Computed values

Compound & Case & Method & Remark & Result \\
\hline
TiN(100) (clean surface) & inhibitor layer of methanethiol (bound by MeSH → CH3S* + ½ H2), 1.78 nm² supercell & RPBE//r²SCAN+rVV10 & r2SCAN+rVV10 missed its lab check on layers' densities and losses; its electronic state is in doubt & coverage at saturation, defined by site exhaustion or by further molecules gaining over 0.9 eV less than the first 5.6 molecules per nm² \\
dried amorphous SiO₂ with 1.4 × 10¹⁴ free OH/cm² and strained, exposed surface Si & inhibitor layer of (dimethylamino)trimethylsilane (bound by SiMe3(NMe2) → SiC3H9* + C2H6N*, opening a bond of the surface), 1.45 nm² supercell & HSE06-D3(BJ)//r²SCAN+rVV10 & r2SCAN+rVV10 missed its lab check on layers' densities and losses; one more molecule would fit; one patch of a glass that a learned potential made; the slab has a lower form & coverage at saturation, defined by site exhaustion or by further molecules gaining over 1.0 eV less than the first 0.7 molecules per nm² \\
hydroxylated (1̄11) surface of monoclinic ZrO₂, with 4.5 bridging OH groups per nm² & inhibitor layer of trimethoxy(propyl)silane (bound by Si(nPr)(OMe)3 + H* → SiC5H13O2* + CH4O), 1.33 nm² supercell & ωB97M-V//r²SCAN+rVV10 & r2SCAN+rVV10 missed its lab check on layers' densities and losses; sensitive to the site & coverage at saturation, defined by site exhaustion or by further molecules gaining over 1.0 eV less than the first 2.3 molecules per nm² \\
bare Ru(0001) slab & inhibitor layer of ethanol (bound by EtOH → C2H5O* + ½ H2), 1.57 nm² supercell & RPBE//r²SCAN+rVV10 & r2SCAN+rVV10 missed its lab check on layers' densities and losses & coverage at saturation, defined by site exhaustion or by further molecules gaining over 0.7 eV less than the first 4.4 molecules per nm² \\
bare Mo(110) slab & inhibitor layer of p-toluidine (bound by toluidine → C7H8N* + ½ H2), 1.54 nm² supercell & optB88-vdW//r²SCAN+rVV10 & r2SCAN+rVV10 missed its lab check on layers' densities and losses & coverage at saturation, defined by site exhaustion or by further molecules gaining over 2.0 eV less than the first 2.0 molecules per nm² \\
bare Cu(100) slab & inhibitor layer of (dimethylamino)trimethylsilane (bound by SiMe3(NMe2) → SiC5H14N* + ½ H2), 1.01 nm² supercell & RPBE//r²SCAN+rVV10 & r2SCAN+rVV10 missed its lab check on layers' densities and losses; the full layer is unfavourable at 200 °C and 100 Pa & coverage at saturation, defined by site exhaustion or by further molecules gaining over 0.5 eV less than the first 2.0 molecules per nm² \\
clean C54-TiSi₂(001) surface & inhibitor layer of 3-hexyne (bound by hexyne → C6H9* + H*), 1.57 nm² supercell & r²SCAN+rVV10 & this method missed its lab check on layers' densities and losses; the slab has a lower form & coverage at saturation, defined by site exhaustion or by further molecules gaining over 1.9 eV less than the first 2.6 molecules per nm² \\
bare W(110) slab & inhibitor layer of pyrrole (bound by pyrrole → C4H4N* + ½ H2), 1.48 nm² supercell & rev-vdW-DF2//r²SCAN+rVV10 & r2SCAN+rVV10 missed its lab check on layers' densities and losses; the full layer is unfavourable at 200 °C and 100 Pa & coverage at saturation, defined by site exhaustion or by further molecules gaining over 2.0 eV less than the first 4.7 molecules per nm² \\
amorphous Al₂O₃ with 7.2×10¹⁴ OH/cm² & inhibitor layer of methoxytrimethylsilane (bound by SiMe3(OMe) + H* → SiC3H9* + CH4O), 1.11 nm² supercell & ωB97M-V//r²SCAN+rVV10 & r2SCAN+rVV10 missed its lab check on layers' densities and losses; one patch of a glass that a learned potential made; sensitive to the site; the slab has a lower form; this layer may not form & coverage at saturation, defined by site exhaustion or by further molecules gaining over 0.5 eV less than the first 2.7 molecules per nm² \\
amorphous HfO₂ with 6.7×10¹⁴ OH/cm² & inhibitor layer of CF3COOH (bound by CF3COOH + OH* → C2O2F3* + H2O), 1.19 nm² supercell & optB88-vdW//r²SCAN+rVV10 & r2SCAN+rVV10 missed its lab check on layers' densities and losses; one patch of a glass that a learned potential made & coverage at saturation, defined by site exhaustion or by further molecules gaining over 1.0 eV less than the first 4.2 molecules per nm² \\
bare Co(0001) slab & inhibitor layer of 3-hexyne (bound by hexyne → C6H9* + ½ H2), 1.47 nm² supercell & rev-vdW-DF2//r²SCAN+rVV10 & r2SCAN+rVV10 missed its lab check on layers' densities and losses & coverage at saturation, defined by site exhaustion or by further molecules gaining over 2.0 eV less than the first 3.4 molecules per nm² \\
amorphous Si3N4 with 4.3 NH2 and 4.3 NH per nm² & inhibitor layer of methanethiol (bound by MeSH + NH2* → CH3S* + NH3), 1.16 nm² cell & rev-vdW-DF2//r²SCAN+rVV10 & r2SCAN+rVV10 missed its lab check on layers' densities and losses; one patch of a glass that a learned potential made; the slab has a lower form; this layer may not form & coverage at saturation, defined by site exhaustion or by further molecules gaining over 0.5 eV less than the first 3.4 molecules per nm² \\
hydroxylated hexagonal La2O3(0001), with 10.0 OH per nm² & inhibitor layer of butanethiol (bound by BuSH + OH* → C4H9S* + H2O), 1.20 nm² cell & HSE06-D3(BJ)//r²SCAN+rVV10 & r2SCAN+rVV10 missed its lab check on layers' densities and losses; the slab has a lower form & coverage at saturation, defined by site exhaustion or by further molecules gaining over 1.0 eV less than the first 5.8 molecules per nm² \\